Within TASK, C on Si's site with added F near the interface of SiO2 on the polar faces of 4H-SiC (3.2 Å into the 4H-SiC from interface 1, the Si face, (0001), of 4H-SiC against SiO2) (remark: one site in one model; a metastable level in HSE06; includes a wider rearrangement of the stack; the same calculation in HSE06 missed its lab check) is found to have a position of the +3/+2 charge transition level relative to the valence-band maximum of 4H-SiC of 0.50 eV.